First-principles data

ωB97M-V//ωB97X-D3(BJ) gives the gas-phase protolysis Al(CH3CH(CH3)O)(CH3)2 + HCOOH → Al(CH3CH(CH3)O)(HCOO)(CH3) + CH4 (remark: this method missed its lab check on activation energies) an activation enthalpy at 298 K (from separated reactants, singlet path) of -65.8 kJ/mol.